Computed values

With HSE06 on r²SCAN geometries, we obtain for a Zn atom (neighbours O at 1.91, 1.93 and 1.95 Å; nearest metal In at 2.92 Å; 2.03 Å from the defect) at an O vacancy (charge +1; the missing O was bonded to 1 In and 3 Zn; nearest metals Zn at 2.0 Å, In at 2.1 Å, Zn at 2.2 Å, Zn at 2.5 Å and Zn at 3.4 Å) in InGaZnO₄ with an amorphous structure (remark: not checked against measurements; a learned potential made the glass; it may ionize in a larger cell; the isotropic part lacks core polarization; this form is never the stable one in HSE06) an isotropic value of the ⁶⁷Zn hyperfine A tensor of 48.0 MHz, a zinc-67 principal hyperfine parameter A of smallest magnitude of 44.9 MHz, a ⁶⁷Zn hyperfine principal value (intermediate in magnitude) of 46.5 MHz and a ⁶⁷Zn HFC tensor principal value of greatest magnitude of 52.6 MHz.

With LAK on r²SCAN geometries, we obtain for a Zn atom (neighbours O at 1.96, 2.00, 2.01 and 2.01 Å; nearest metal Ga at 2.69 Å; 2.57 Å from the defect) at an O vacancy (charge +1; the missing O was bonded to 2 Ga and 1 Zn; nearest metals Ga at 1.7 Å, Ga at 1.9 Å, Zn at 2.6 Å, Zn at 2.8 Å and Ga at 3.3 Å) in amorphous Ga-Zn oxide (Ga:Zn = 1:1) (remark: not checked against measurements; a learned potential made the glass; it may ionize in a larger cell; the isotropic part lacks core polarization; this form is never the stable one in HSE06) an isotropic value of the ⁶⁷Zn hyperfine A tensor of 31.2 MHz, a zinc-67 principal hyperfine parameter A of smallest magnitude of 27.3 MHz, a ⁶⁷Zn hyperfine principal value (intermediate in magnitude) of 29.4 MHz and a ⁶⁷Zn HFC tensor principal value of greatest magnitude of 37.0 MHz.

With r2SCAN meta-GGA, we obtain for a Zn atom (neighbours O at 1.93, 1.97 and 2.03 Å; nearest metal Zn at 2.80 Å; 1.5 Å from the defect) with the most spin in its sphere at an O vacancy (charge +1; the missing O was bonded to 4 Zn; nearest metals Zn at 1.5 Å, Zn at 2.0 Å, Zn at 2.0 Å, Zn at 2.9 Å and Zn at 3.5 Å) in a-GaZnO (Ga:Zn = 1:5) (remark: not checked against measurements; a learned potential made the glass; the isotropic part lacks core polarization; this form is never the stable one in HSE06) an isotropic value of the ⁶⁷Zn hyperfine A tensor of 137 MHz, a zinc-67 principal hyperfine parameter A of smallest magnitude of 125 MHz, a ⁶⁷Zn hyperfine principal value (intermediate in magnitude) of 131 MHz and a ⁶⁷Zn HFC tensor principal value of greatest magnitude of 154 MHz.

Calculations on a Zn atom (neighbours O at 2.03, 2.03, 2.07, 2.19 and 2.23 Å; H at 1.78 Å; nearest metal In at 3.13 Å; 1.78 Å from the defect) at interstitial H (charge 0; as H on metal; nearest metals Zn at 1.8 Å, Ga at 2.7 Å, Zn at 2.9 Å, In at 2.9 Å and In at 3.2 Å) in amorphous In-Ga-Zn oxide (In:Ga:Zn = 1:1:2) with LAK on r²SCAN geometries (remark: a learned potential made the glass; the structure isn't a minimum in HSE06; the isotropic part lacks core polarization; this form is never the stable one in HSE06) yield an isotropic value of the ⁶⁷Zn hyperfine A tensor of -4.4 MHz, a zinc-67 principal hyperfine parameter A of smallest magnitude of -14.6 MHz, a ⁶⁷Zn hyperfine principal value (intermediate in magnitude) of -16.2 MHz and a ⁶⁷Zn HFC tensor principal value of greatest magnitude of 17.4 MHz.